Computed values

A configurationally random alloy of YxGd1−xTiO3 (x = 0.375) (Pnma) was studied in HSE, where its calculated band gap Eg equals 2.1 eV.

Within r²SCAN with HSE06 band edges, F on S's site in Cu2AlBS4 (I-4) is found to have a number of unpaired spins in charge state +1 of 0.00, a number of unpaired spins in charge state 0 of 1 and a number of unpaired spins in charge state -1 of 0.00.